Computed values

Calculations on Mg2AlTi3S8 (space group R-3m) with r2SCAN yield a bulk over shear modulus of 2.80, a longitudinal sound speed of 6.45 km/s, a transverse sound speed of 3.17 km/s, a mean sound speed of 3.56 km/s, a Debye temperature of 393 K and a minimum lattice thermal conductivity of 0.98 W/(m K).